DFT results

pristine Mo(110), MoO2Cl2 adsorbed on a full inhibitor layer of pyridine (bound by pyridine → C5H4N* + ½ H2; 4.6 per nm²), 1.54 nm² cell / r²SCAN+rVV10 (remark: it binds more strongly between the inhibitors; the adsorbed precursor is ionized, so this holds only at about one per cell) / d(Mo_mol···H_inh), shortest: 2.99 Å / elevation of the precursor's Mo above the highest non-hydrogen atom of the undisturbed layer: 1.5 Å / net molecular charge in the adsorbed state (Bader partitioning): -0.77 e